DFT results

Ba2GaAsO [P-1, triclinic], neutral arsenic-site vacancy (VAs), 30-atom supercell / SCAN / total spin magnetic moment of the cell: 1 μB / maximum spin magnetic moment on a single atom: 0.074 μB
lutetium pyrosilicate [P2_1/m, monoclinic], phosphorus atom occupying an oxygen lattice site (PO) (site 5 of 5), 1 in every 28 substituted / AM05 / total spin magnetic moment of the cell: 1 μB / maximum spin magnetic moment on a single atom: 0.316 μB
TaMoS2Te2 [P3m1], Se substituting for S (site 2 of 4), 1 in 12 / HISS / total spin magnetic moment of the cell: 5.888 μB / maximum spin magnetic moment on a single atom: 0.518 μB
Mg3MnN3 (magnesium manganese nitride) [P3, trigonal], neutral manganese-site vacancy (VMn), 42-atom supercell / LDA+U / total spin magnetic moment of the cell: 2.931 μB / maximum spin magnetic moment on a single atom: 2.568 μB